Calculated properties

Q: What does mTASK give for Ag₂HgCl₂Br₂ (C2)?
A: The electron band mass is 0.60 mₑ.

Q: What does GGA-PBEsol give for MgCd₂ZnSSe₃ (Pm)?
A: The electron band mass is 0.11 mₑ.

Q: What does r2SCAN meta-GGA give for GaAlBP₃ (C222₁)?
A: The electron band mass is 0.36 mₑ.

Task: estimate the DFT-LDA result for BiAs3S6 (Pmc21).
Answer: electron band mass 0.42 mₑ

Task: estimate the mBEEF result for BaSrMgP₂ (Cmc2₁).
Answer: electron band mass 0.41 mₑ

Q: What does r2SCAN+D3(BJ) give for KSnSe₂S (P-1)?
A: The electron band mass is 0.55 mₑ.

Q: What does r2SCAN+rVV10 give for Cu₂YBiO₆ (R3) (remark: doubtful)?
A: The electron band mass is 1.07 mₑ.

Task: estimate the HLE17 result for Ga₂SSe₂ (Imm2).
Answer: electron band mass 0.25 mₑ

Q: What does GFN1-xTB (tight binding) give for B5N4P (I-4)?
A: The electron band mass is 0.75 mₑ.

Task: estimate the r2SCAN meta-GGA result for BeInAlSe₄ (I-4).
Answer: electron band mass 0.21 mₑ

Task: estimate the GGA-PBEsol result for Na₃BiS₄ (I-43m).
Answer: electron band mass 0.54 mₑ

Q: What does MGGAC give for MgY₂SiO₆ (R-3)?
A: The electron band mass is 1.32 mₑ.

Task: estimate the r2SCAN+D4 result for MgZn₂Cd₄O₇ (Imm2).
Answer: electron band mass 0.14 mₑ

Q: What does HLE17 give for BiSbSiO₅ (Cm)?
A: The electron band mass is 0.48 mₑ.

Task: estimate the HSE06 hybrid DFT result for KCs₂P (Fm-3m).
Answer: electron band mass 0.20 mₑ

Task: estimate the GGA-PBEsol result for Al₄BAs₅ (R3m).
Answer: electron band mass 0.10 mₑ